We ran r2SCAN+rVV10 on the (001) face of SrAu₂SiSe₄ (space group I222, No. 23) and found that its ionisation energy is 5.76 eV.
We ran r²SCAN on the (110) face of In₂Ge₂O₇ (space group C2/m, No. 12) and found that its ionisation energy is 7.68 eV.
When the (010) face of ZnInON (space group Pca2₁, No. 29) is calculated with r2SCAN+rVV10, the ionisation energy is 5.76 eV.
When the (010) face of ZnBe₂Te₃ (space group Cc, No. 9) is calculated with r²SCAN, the ionisation energy is 5.44 eV.